First-principles data

ordered Cd0.375Zn0.625O (P3m1) by r2SCAN+rVV10 → computed minimum direct band gap 0.222 eV